First-principles data

## bare (101) surface of anatase TiO₂, C atom (bonded to H and 2 C) of intact adsorbed pyrrole, adsorbate coverage of 0.86 per nm²
r²SCAN+rVV10 results
carbon–hydrogen bond length: 1.08 Å
C-C bond length (min): 1.37 Å
largest bonded C–C distance: 1.42 Å
vertical offset Δz from the highest non-H atom of the pre-adsorption surface: 2.5 Å

## bare (100) face of TiN, C atom (in C3H8N; bonded to 3 H and C) of the adsorbed product of the step Zr(NEtMe)4 → Zr(NEtMe)3* + NEtMe*, adsorbate coverage of 0.86 per nm²
r²SCAN+rVV10 results
remark: the product may have lower forms
carbon–hydrogen bond length: 1.09 Å
length of the C–C bond: 1.53 Å
vertical offset Δz from the highest non-H atom of the pre-adsorption surface: 3.5 Å

## α-cristobalite SiO2(101) with 4.9 Cl per nm², C atom (in CH3AlCl; bonded to 3 H and Al) of reacted AlMe2Cl (split into CH3AlCl2 (with Cl from the slab, on Cl) and CH3 (on Si)), coverage 0.61 per nm²
r²SCAN+rVV10 results
remark: other products may be lower
carbon–hydrogen bond length: 1.09 Å
carbon–aluminum bond length: 1.93 Å
vertical offset Δz from the highest non-H atom of the pre-adsorption surface: 1.6 Å

## H-terminated Si(100)-(2×1) (one H per dimer atom), C atom (in C5H12CuNO; bonded to 3 H and C) of the adsorbed product of the step Si-H* + Cu(dmap)2 → Si-Cu(dmap)* + Hdmap (dmap = 1-dimethylamino-2-propoxo), adsorbate coverage of 0.85 per nm²
r²SCAN+rVV10 results
remark: the product may have lower forms
carbon–hydrogen bond length: 1.09 Å
length of the C–C bond: 1.53 Å
vertical offset Δz from the highest non-H atom of the pre-adsorption surface: 3.6 Å

## clean Pt(111), C atom (in C6H5CoO; bonded to H, 2 C and Co; one of 5 alike) of the adsorbed product of the step CoCp(CO)2 → Co(C5H5)(CO)* + CO*, adsorbate coverage of 0.94 per nm²
r²SCAN+rVV10 results
remark: not fully relaxed in its magnetic state; the product may have lower forms
carbon–hydrogen bond length: 1.08 Å
length of the C–C bond: 1.42 Å
carbon–cobalt bond length: 2.07 Å
vertical offset Δz from the highest non-H atom of the pre-adsorption surface: 3.4 Å

## hydroxylated hexagonal La2O3(0001), with 10.0 OH per nm², C atom (in CHO2; bonded to H and 2 O) of the adsorbed product of the step OH* + HCOOH → O2CH* + H2O, coverage 0.83 per nm²
r²SCAN+rVV10 results
remark: one of several forms of this termination; the surface is metastable, as it has a lower form; the product may have lower forms
carbon–hydrogen bond length: 1.11 Å
shortest C-O bond distance: 1.24 Å
length of the longest carbon–oxygen bond: 1.27 Å
vertical offset Δz from the highest non-H atom of the pre-adsorption surface: 1.1 Å

## clean Ta(110), C atom (bonded to H and 2 C, and to 2 Ta of the surface; one of 5 alike) of intact adsorbed aniline, adsorbate coverage of 0.81 per nm²
r²SCAN+rVV10 results
carbon–hydrogen bond length: 1.10 Å
C-C bond length (min): 1.42 Å
largest bonded C–C distance: 1.45 Å
shortest C–Ta bond length to the surface: 2.35 Å
longest adsorbate–surface C–Ta bond: 2.62 Å
vertical offset Δz from the highest non-H atom of the pre-adsorption surface: 2.1 Å

## bare Rh(111), C atom (bonded to 2 H, N and C) of intact adsorbed HNEtMe, coverage 1.01 per nm²
r²SCAN+rVV10 results
carbon–hydrogen bond length: 1.10 Å
carbon–nitrogen bond length: 1.49 Å
length of the C–C bond: 1.51 Å
vertical offset Δz from the highest non-H atom of the pre-adsorption surface: 3.0 Å

## bare Si0.5Ge0.5(100), with buckled dimers (p(2×2)), C atom (in C2H5; bonded to 2 H and C, and to Si of the surface) of reacted ZnEt2 (split into C2H5Zn (on Ge) and C2H5 (on Si)), coverage 0.82 per nm²
r²SCAN+rVV10 results
remark: one random arrangement of the alloy; other products may be lower
carbon–hydrogen bond length: 1.10 Å
length of the C–C bond: 1.53 Å
C–Si bond length to the surface: 1.89 Å
vertical offset Δz from the highest non-H atom of the pre-adsorption surface: 1.4 Å

## (OH + H)/AlN(101̄0) (one Al-OH bond per top Al, one N-H bond per top N), C atom (bonded to 3 H and In; one of 3 alike) of intact adsorbed InMe3, adsorbate coverage of 1.08 per nm²
r²SCAN+rVV10 results
remark: the surface is metastable, as it has a lower form
carbon–hydrogen bond length: 1.09 Å
carbon–indium bond length: 2.19 Å
vertical offset Δz from the highest non-H atom of the pre-adsorption surface: 1.8 Å

## hydroxylated monoclinic ZrO2(-111), with 4.5 bridging OH per nm², C atom (bonded to H, 2 C and Zr; one of 2 alike) of intact adsorbed ZrCp(NMe2)3, coverage 0.75 per nm²
r²SCAN+rVV10 results
remark: partly dissociated, with a bond stretched by over 18%; a bond of the surface opens
carbon–hydrogen bond length: 1.08 Å
C-C bond length (min): 1.40 Å
largest bonded C–C distance: 1.43 Å
carbon–zirconium bond length: 2.84 Å
vertical offset Δz from the highest non-H atom of the pre-adsorption surface: 3.3 Å

## clean Co(0001), C atom (bonded to H, 2 C and Hf; one of 10 alike) of intact adsorbed HfCp2Cl2, adsorbate coverage of 1.19 per nm²
r²SCAN+rVV10 results
carbon–hydrogen bond length: 1.08 Å
C-C bond length (min): 1.41 Å
largest bonded C–C distance: 1.42 Å
carbon–hafnium bond length: 2.54 Å
vertical offset Δz from the highest non-H atom of the pre-adsorption surface: 4.0 Å

## clean amorphous HfO₂ surface, C atom (in C5H7O2; bonded to H and 2 C) of reacted acetylacetone (enol) (split into C5H7O2 (on Hf) and H (on O)), adsorbate coverage of 0.84 per nm²
r²SCAN+rVV10 results
remark: one small patch, and a learned potential made the glass; other products may be lower
carbon–hydrogen bond length: 1.08 Å
C-C bond length (min): 1.40 Å
largest bonded C–C distance: 1.41 Å
vertical offset Δz from the highest non-H atom of the pre-adsorption surface: 1.7 Å

## clean diamond(100)-(2×1) surface with symmetric dimers, surface C atom (bonded to H and 3 C; 0.1 Å above the adsorbate-free surface's top heavy atom) beside reacted MeOH (split into CH3O (on C) and H (on C)), adsorbate coverage of 0.99 per nm²
r²SCAN+rVV10 results
remark: other products may be lower
carbon–hydrogen bond length: 1.09 Å
C-C bond length (min): 1.53 Å
largest bonded C–C distance: 1.63 Å

## p(2×2) asymmetric-dimer reconstruction of clean Ge(100), C atom (bonded to H and 2 C; C-C 1.38 to 1.48 Å) of intact adsorbed Pt(MeCp)Me3, adsorbate coverage of 0.78 per nm²
r²SCAN+rVV10 results
remark: partly dissociated, with a bond stretched by over 18%; at best metastable, as a reacted form is lower
carbon–hydrogen bond length: 1.08 Å
vertical offset Δz from the highest non-H atom of the pre-adsorption surface: 2.4 Å

## hydroxylated α-Al₂O₃(0001) surface with 5.1 terminal and 5.1 bridging OH groups per nm², C atom (bonded to 3 H and C) of intact adsorbed EtOH, adsorbate coverage of 0.73 per nm²
r²SCAN+rVV10 results
remark: a bond of the surface opens
carbon–hydrogen bond length: 1.09 Å
length of the C–C bond: 1.51 Å
vertical offset Δz from the highest non-H atom of the pre-adsorption surface: 1.1 Å

## ruthenium (0001) bearing a complete H adlayer in the fcc positions, C atom (in a molecule with no bond to the surface; bonded to 3 H and O; 3.7 Å above the adsorbate-free surface's top heavy atom; one of 3 alike) of intact adsorbed Hf(OMe)4, adsorbate coverage of 0.99 per nm²
r²SCAN+rVV10 results
carbon–hydrogen bond length: 1.10 Å
carbon–oxygen bond length: 1.39 Å

## β-Si₃N₄(0001) with 6.0 F and 6.0 NH per nm², C atom (in C6H18N3Zr; bonded to 3 H and N; one of 6 alike) of reacted Zr(NMe2)4 (split into C6H18FN3Zr (with F from the slab, with no bond to the surface) and C2H6N (on Si)), adsorbate coverage of 0.67 per nm²
r²SCAN+rVV10 results
remark: other products may be lower
carbon–hydrogen bond length: 1.10 Å
carbon–nitrogen bond length: 1.45 Å
vertical offset Δz from the highest non-H atom of the pre-adsorption surface: 2.7 Å

## wurtzite ZnO(101̄0) hydroxylated to 3.0 terminal and 3.0 bridging OH plus 3.0 adsorbed H₂O per nm², C atom (in C2H5Zn; bonded to 2 H, C and Zn) of the adsorbed product of the step O-H* + ZnEt2 → O-ZnEt* + C2H6, adsorbate coverage of 0.75 per nm²
r²SCAN+rVV10 results
remark: the product may have lower forms
carbon–hydrogen bond length: 1.10 Å
length of the C–C bond: 1.53 Å
carbon–zinc bond length: 1.94 Å
vertical offset Δz from the highest non-H atom of the pre-adsorption surface: 1.9 Å